{"formula": "ScPd2Ni", "sg": "P4/mmm", "case": "spins alternating (100) planes", "xc": "BEEF-vdW", "remark": "doubtful: it includes the strain energy of another functional's geometry", "ΔE relative to the ferromagnetic (FM) start [meV per Ni atom]": 1.55}
{"formula": "TlRbLi2TeSe", "sg": "No. 6", "case": "+3% biaxial strain in the (001) plane", "xc": "HSE", "computed E_g^dir [eV]": 2.226}
{"formula": "AuSnBi", "sg": "No. 166", "xc": "HSE06+D3(BJ)", "computed VBM–CBM gap [eV]": 0.00}
{"formula": "Ta2Ti5", "sg": "No. 12", "xc": "r²SCAN", "average distance from the Ti site to the atoms in its nearest-neighbour shell [Å]": 2.943}
{"formula": "Pb2Sn2HgS5", "sg": "No. 8", "case": "Cm order with 62% unlike pairs", "xc": "r²SCAN", "heat of formation [eV/atom]": -0.47}
{"formula": "SnNS3", "sg": "No. 148", "case": "-3.6% uniaxial strain along [11-20]", "xc": "r²SCAN+rVV10", "D(E) averaged from about 0.2 eV below to about 0.2 eV above E_F [states/eV per atom]": 0.215, "total energy per atom referenced to zero strain [meV per atom]": 1.787, "axial stress under uniaxial loading (tensile positive) [GPa]": -0.901}
{"formula": "NdPd2Sn2", "sg": "No. 139", "case": "-1% uniaxial strain along [100]", "xc": "HSEsol", "largest atomic spin magnetic moment [μ_B]": 3.094}
{"formula": "MgRh4Al3", "sg": "No. 65", "case": "+1% biaxial strain in the (001) plane", "xc": "PET-OMAD-S (machine-learned potential)", "volume [A^3/atom]": 13.6}